According to DFT (PBEsol), the Cu interstitial (Cu$_{i}$) in calcium fluoride [Fm$\bar{3}$m, cubic] (at the global minimum of its migration energy profile) (remark: not checked against measurements) has a relaxation volume in charge state +1 with the Fermi level at the valence band maximum of 8.3 Å^3 and a relaxation volume for q = +1, E$_{F}$ at the CBM of 19.2 Å^3.

At the ωB97M-V/SMD//B3LYP-D4 level, the first intermediate in the aqueous cleavage of the Si-N bond of Si(NH2)3-NHCH3 (a cluster model of SiCN) by water (helped by H3PO4) (3 further explicit waters, etchant at 1 mol/L, associative path; at this point: adduct) shows a bond order (Wiberg) of the Si–N linkage to the departing fragment of 0.44, a net atomic charge of the silicon centre from intrinsic atomic orbitals of 1.71 e, a leaving-nitrogen IAO charge of -0.62 e and a Wiberg bond index of the newly formed Si–O bond of 0.42.

According to LAK ΔSCF on r2SCAN geometries, an O atom (neighbours Ga at 1.87 Å (which has 4 O), In at 2.12 Å (4 O), In at 2.16 Å (5 O); 2.61 Å from the defect) at an O vacancy holding one H (charge +1; as H on metal; the missing O was bonded to 2 In, 1 Ga and 1 Zn; nearest metals Ga at 1.8 Å, In at 2.2 Å, In at 2.3 Å, Zn at 2.4 Å and In at 3.6 Å) in amorphous phase of InGaZnO$_{4}$ (270 K/ps quench) (remark: not checked against measurements; a learned potential made the glass; without the cell's charged background, about 0.2 eV higher per unit of positive charge) has an O 1s core-level binding energy shift relative to the O average in the defect-free film of 0.60 eV.

According to ωB97X-D3(BJ), gaseous GaMe2Et⁻ (doublet, anion of: ethyldimethylgallium) (remark: the ion is at best metastable) has a Hirshfeld charge of the gallium atom of 0.03 e, a q$_{Hirshfeld}$ per Me ligand of -0.34 e, a net Hirshfeld charge on the Et ligand of -0.35 e, a net Hirshfeld spin population at the Ga site of 0.74, a Hirshfeld spin population ρ$_{spin}$ of each coordinated methyl group of 0.09 and a Hirshfeld spin population on the ethyl ligand of 0.09.

At the r2SCAN+rVV10 level, acetic acid adsorbed on bare Rh(111) (coverage 1.01 per nm², intact) shows a surface distortion energy of 0.06 eV, a molecular deformation energy on adsorption of 0.13 eV, an interaction energy (E$_{int}$) of the distorted fragments, adsorbate and surface of -1.20 eV and a non-local van der Waals contribution to the adsorption energy of -0.30 eV.

At the DFT-LDA level, polar orthorhombic (Pca21) Hf0.5Zr0.5O2 with Ce on 12.5% of the cation sites ((111) film at +2% biaxial strain, one quasi-random Hf14Zr14Ce4O64 cell, single domain, axis 1 the long one and 3 along the polarization as counted from fluorite) (remark: not checked against measurements) shows a C11 of 332 GPa, a C22 of 378 GPa, a C33 of 373 GPa, a C23 of 131 GPa, a C13 of 111 GPa and a C12 of 132 GPa.

According to r2SCAN+rVV10, H adsorbed on clean AlN(10$\bar{1}$0), coverage 4.3 nm⁻² (0.93 nm² surface cell) (remark: from a provisional projection) has an initial mean ICOHP of intact Al–N backbonds, surface Al later bonded to 1 added H of -6.41 eV and an ICOHP_avg,after of retained Al–N back bonds for surface Al coordinated by 1 added H of -5.17 eV.

At the rev-vdW-DF2 level, the reaction AlH2(iPr-amd)* → AlH(iPr-amd)* + H* on Al/Co-terminated CoAl(110) (iPr-amd: N,N'-diisopropylacetamidinate) (remark: this method missed its lab check) shows a barrier height from the adsorbed reactant to the transition state of 0.04 eV and an apparent activation energy relative to the gas-phase reactant of -3.89 eV.

At the r2SCAN+rVV10 level, wurtzite Al0.67Sc0.33N with La on 8.33% of the cation sites ((0001) film at -3% biaxial strain, one quasi-random Al28Sc16La4N48 cell) shows a volumetric mass density of 3.935 g/cm3, an effective polar optical phonon frequency in the plane normal to c of 548 1/cm and an effective polar phonon frequency along c of 475 1/cm.

At the r2SCAN meta-GGA level, the P–vacancy complex (PSe–VSe) in 2H-tungsten diselenide (2H polytype, experimental lattice constants, charge state -1) shows a q$_{Bader}$(Se) for one atom 5.5 Å from the defect center of -0.57 e.

According to r2SCAN meta-GGA, the Σ37 (610)[001] symmetric tilt grain boundary in CsCl-type IrAl (remark: not checked against measurements) has an excess energy of the grain boundary per unit area of 1.284 J m⁻² and an area-normalized excess volume of 0.43 angstrom.

At the r2SCAN meta-GGA level, an O atom (bonded to 2 In and 2 Ga; 3.97 Å from the defect) at interstitial H (charge -1; as H on metal; nearest metals In at 1.9 Å, In at 2.2 Å, In at 2.6 Å, In at 3.2 Å and In at 3.3 Å) in amorphous indium gallium zinc oxide with an atomic ratio of In:Ga:Zn = 10:1:1 (remark: such values missed their lab check; a learned potential made the glass; usually not the lowest form at this charge) shows a C_Q(¹⁷O) of 1.74 MHz and a quadrupolar asymmetry parameter η$_{Q}$ of 0.59.